Simulation summary

ordered Ge₀.₅Si₀.₅O₂ (P2₁) by PBEsol+D3 => computed band gap 4.16 eV